DFT results

DFT (r2SCAN) run on KC2O3F3 (space group #8) finished: density = 2.19 g/cm³, decomposition energy ΔEd (compound minus competing phases) = 33 meV per atom, cohesive energy = 4.86 eV atom⁻¹
DFT (r2SCAN) run on silver metaphosphate (space group #14) finished: density = 4.13 g/cm³, decomposition energy ΔEd (compound minus competing phases) = 41 meV per atom, cohesive energy = 4.62 eV atom⁻¹
DFT (r2SCAN) run on Zr2InN (space group P63/mmc) finished: density = 7.40 g/cm³, decomposition energy ΔEd (compound minus competing phases) = -18 meV per atom, cohesive energy = 5.87 eV atom⁻¹, electronic density of states at the Fermi level N(EF) = 0.40 per eV per atom [experiment: density 7.53 g/cm³ (hexagonal, X-ray density)]
DFT (r2SCAN) run on LiYPb (space group #216) finished: density = 5.76 g/cm³, decomposition energy ΔEd (compound minus competing phases) = 178 meV per atom, cohesive energy = 3.34 eV atom⁻¹
r²SCAN+rVV10 run on SrIr2Si2 (space group I4/mmm) finished: density = 9.96 g/cm³, decomposition energy ΔEd (compound minus competing phases) = -127 meV per atom, cohesive energy = 6.30 eV atom⁻¹, electronic density of states at the Fermi level N(EF) = 0.24 per eV per atom
DFT (r2SCAN) run on Li3Pb (space group Fm-3m) finished: density = 5.12 g/cm³, cohesive energy = 2.27 eV atom⁻¹, electronic density of states at the Fermi level N(EF) = 0.313 per eV per atom [experiment: density 5.06 g/cm³ (β-Li3Bi type, X-ray density, X-ray diffraction)]
DFT (r2SCAN) run on Li4TiGeO6 (space group C2/c) finished: density = 3.92 g/cm³, decomposition energy ΔEd (compound minus competing phases) = 23 meV per atom, cohesive energy = 5.14 eV atom⁻¹
DFT (r2SCAN) run on α-RuP4 (space group P21/c) finished: density = 4.82 g/cm³, decomposition energy ΔEd (compound minus competing phases) = 17 meV per atom, cohesive energy = 4.48 eV atom⁻¹ [experiment: density 4.86 g/cm³ (r (CdP4 type), 298 K, X-ray density)]
r²SCAN+rVV10 run on MgAl2SiAs4 (space group #82) finished: density = 3.67 g/cm³, decomposition energy ΔEd (compound minus competing phases) = 35 meV per atom, cohesive energy = 3.77 eV atom⁻¹
r²SCAN+rVV10 run on PbSnS2 (space group #166) finished: density = 6.43 g/cm³, decomposition energy ΔEd (compound minus competing phases) = 53 meV per atom, cohesive energy = 3.73 eV atom⁻¹ [experiment: PbSnS2 (teallite, Pnma): density 6.36 g/cm³]
DFT (r2SCAN) run on KPt4P2 (space group #65) finished: density = 10.91 g/cm³, decomposition energy ΔEd (compound minus competing phases) = 49 meV per atom, cohesive energy = 4.88 eV atom⁻¹, electronic density of states at the Fermi level N(EF) = 0.27 per eV per atom
r²SCAN+rVV10 run on Na3MgP (space group #129) finished: density = 1.51 g/cm³, decomposition energy ΔEd (compound minus competing phases) = 46 meV per atom, cohesive energy = 2.16 eV atom⁻¹, electronic density of states at the Fermi level N(EF) = 0.21 per eV per atom
DFT (r2SCAN) run on scheelite-type PbWO4 (space group I41/a) finished: density = 8.36 g/cm³, cohesive energy = 5.78 eV atom⁻¹ [experiment: density 8.24 g/cm³ (stolzite, tetragonal, 298 K)]
r²SCAN+rVV10 run on ZrBrCl (space group P-6m2) finished: density = 4.94 g/cm³, decomposition energy ΔEd (compound minus competing phases) = 10 meV per atom, cohesive energy = 4.69 eV atom⁻¹
r²SCAN+rVV10 run on Sc3As2Te (space group P-3m1) finished: density = 5.22 g/cm³, decomposition energy ΔEd (compound minus competing phases) = 24 meV per atom, cohesive energy = 5.12 eV atom⁻¹, electronic density of states at the Fermi level N(EF) = 0.27 per eV per atom
DFT (r2SCAN) run on cubic Laves phase LaPt2 finished: density = 14.68 g/cm³, decomposition energy ΔEd (compound minus competing phases) = 10 meV per atom, cohesive energy = 6.25 eV atom⁻¹, electronic density of states at the Fermi level N(EF) = 0.30 per eV per atom
DFT (r2SCAN) run on ThMo2 (space group Fd-3m) finished: density = 11.36 g/cm³, decomposition energy ΔEd (compound minus competing phases) = 168 meV per atom, cohesive energy = 5.57 eV atom⁻¹, electronic density of states at the Fermi level N(EF) = 0.68 per eV per atom
DFT (PBE) run on Ni6Si2B (space group #189) finished: density = 7.48 g/cm³, decomposition energy ΔEd (compound minus competing phases) = -15 meV per atom, cohesive energy = 5.36 eV atom⁻¹, electronic density of states at the Fermi level N(EF) = 0.46 per eV per atom
r²SCAN+rVV10 run on calcium bromide chloride (space group #62) finished: density = 3.57 g/cm³, decomposition energy ΔEd (compound minus competing phases) = 18 meV per atom, cohesive energy = 4.20 eV atom⁻¹
r²SCAN+rVV10 run on NaI3Br3 (space group #2) finished: density = 4.36 g/cm³, decomposition energy ΔEd (compound minus competing phases) = 21 meV per atom, cohesive energy = 1.96 eV atom⁻¹
DFT (r2SCAN) run on RbTiO2(OH) (space group #6) finished: density = 3.60 g/cm³, decomposition energy ΔEd (compound minus competing phases) = 47 meV per atom, cohesive energy = 5.12 eV atom⁻¹
r²SCAN+rVV10 run on MgZrN2 (space group #141) finished: density = 5.24 g/cm³, cohesive energy = 6.02 eV atom⁻¹
DFT (r2SCAN) run on CaYBC2 (space group P21/m) finished: density = 3.67 g/cm³, cohesive energy = 5.98 eV atom⁻¹
DFT (r2SCAN) run on ordered K0.5Na0.5N3 (space group #125) finished: density = 2.11 g/cm³, decomposition energy ΔEd (compound minus competing phases) = 17 meV per atom, cohesive energy = 3.98 eV atom⁻¹